TaPd2 (Immm, orthorhombic), Mg incorporated on the Pd sublattice, site fraction 1/18 by r2SCAN → DOS near EF (about ±0.4 eV) 0.545 states/eV per atom
YHfN2 (R-3m) by r2SCAN → DOS near EF (about ±0.2 eV) 0.213 states/eV per atom, mean Fermi speed 9.127 10⁵ m/s
La3SnO2 (I4/mmm, tetragonal), neutral La vacancy (4-fold site), 30 atoms per supercell by r2SCAN → DOS near EF (about ±0.4 eV) 0.233 states/eV per atom
YCu2Zn (Pnma, orthorhombic) by HSE06 (remark: doubtful: it includes the strain energy of another functional's geometry) → formation energy per atom -0.27 eV/atom
YBiO2I2 (P4mm) by BEEF-vdW → formation energy per atom -1.99 eV/atom
(110)-oriented BaZn2 surface (Imma, orthorhombic), 10.5 Å thin film by AM05 (remark: doubtful: it includes the strain energy of another functional's geometry) → surface energy σ 1.04 J m⁻²
Ag7Cu3 (Amm2, orthorhombic) by PBEsol → formation energy per atom 0.06 eV/atom
(010)-oriented CoNiTe4 surface (C2/m, monoclinic), 7.7 Å thin film by PBEsol → WF 4.71 eV
RhCoAl2 (Fm-3m, cubic), neutral Rh vacancy, 32-atom cell, chemical potentials of the pure elements by r2SCAN+rVV10 → defect formation energy 2.39 eV
CsKSb3 (Fmmm, orthorhombic), neutral Sb self-interstitial, 30-atom cell, chemical potentials of the pure elements by SCAN (remark: doubtful: it includes the strain energy of another functional's geometry) → defect formation energy 0.82 eV
Y2Cu2Ga (C2/c), (100) surface, 9.1 Å film by MACE-MPA-0 (machine-learned potential) → surface energy σ 1.08 J m⁻²
LiFeCl4 (I-4) by r2SCAN → largest local magnetic moment (spin contribution) 3.906 μ_B
PtS2, two-dimensional (2D) nanosheet by r2SCAN → electron affinity χ 4.60 eV
ordered Hf0.25Ti0.75N (C2/m, monoclinic), Mo incorporated on the Ti sublattice (site 2 of 3), site fraction 1/18 by HSE12 → DOS near EF (about ±0.4 eV) 0.288 states/eV per atom
Mg2LaAg (F-43m) by HISS → DOS near EF (about ±0.4 eV) 0.503 states/eV per atom
Ga2AlAs2Sb (Imm2, orthorhombic) by r2SCAN → volume per atom 24.8 Å3/atom
TiTa6Nb2 (P-3m1), (0001) surface, 17.0 Å film by HSE06 → WF 3.86 eV
Zn3Sn2SiO9 (C2, monoclinic) by PBEsol → energy of mixing ΔE_mix (reference states: ZnSiO3 and ZnSnO3, both in space group Amm2) -5.039 meV/atom
InGa5P6 (Pm, monoclinic), neutral Ga on the P site (site 1 of 6), 24-atom cell, chemical potentials of the pure elements by HSE06 (remark: doubtful: it includes the strain energy of another functional's geometry) → defect formation energy 2.71 eV
ordered Cs0.5Rb1.5Te0.5S0.5Se2 (Cm, monoclinic) by MS0 → formation energy per atom -0.93 eV/atom
(11-20)-oriented ScHf3C2S2 surface (P3m1, trigonal), 5.0 Å thin film by PBEsol → WF 3.45 eV
(11-20)-oriented HfPdNiAl surface (P-3m1, trigonal), 10.4 Å thin film by HSE06 (remark: doubtful: it includes the strain energy of another functional's geometry) → surface energy σ 2.02 J m⁻²
In3GaAl3As7 (Imm2, orthorhombic) by optB88-vdW → computed width of the largest electronic gap close to EF 0.532 eV, computed gap between the highest occupied and lowest unoccupied levels 0.532 eV
ordered SnSe0.625S0.375 (P1, triclinic) by r2SCAN+rVV10 → me* 0.21 m_0